Simulation summary

a mean-field microkinetic model on rev-vdW-DF2 (worse than guessing on published processes) predicts that thermal ALD growth of Mo on the Mo(110) surface by alternating Mo(η6-C6H5Et)2 and N2O pulses (doses: 10 Pa for 2 s then 100 Pa for 10 s, with 5 s purges, PhEt: ethylbenzene) (remark: this model missed its lab check; the model has no sink for the precursor's carbon, so any that stays limits growth; no sign that the precursor is stable; saturation is unsure, as dense layers rebuild the surface; rests on which adsorbates are assumed to crowd each other; the precursor may go on decomposing, so the real window may end far lower; the film may be impure) has an ALD window upper limit (scan range 50–400 °C) of 400 °C.

r²SCAN predicts that an O atom (bonded to 2 In and 1 Ga; 2.93 Å from the defect) at an O vacancy (charge 0; the missing O was bonded to 1 In, 1 Ga and 1 Zn; nearest metals Zn at 1.4 Å, Ga at 1.7 Å, In at 1.9 Å, Zn at 2.8 Å and Zn at 3.4 Å) in InGaZnO4 (amorphous, low density, 5.53 g/cm³) (remark: not checked against measurements; a learned potential made the glass; with the core hole its sign may differ) has an initial-state O 1s core-level binding energy shift relative to the O average in the defect-free film of -0.23 eV and an initial-state chemical shift of the O 1s XPS binding energy from the same atom's defect-free value of 0.14 eV.